[r2SCAN meta-GGA] Zr4AlN2 (Cmcm, #63) (remark: metallic, and in good metals electrons carry most of the heat): electronic thermal conductivity by Wiedemann Franz at 300 K = 19 W/(m K), bulk over shear modulus = 1.70, longitudinal sound speed = 6.91 km/s, transverse sound speed = 3.97 km/s, mean sound speed = 4.41 km/s, Debye temperature = 523 K, minimum lattice thermal conductivity = 1.3 W/(m K)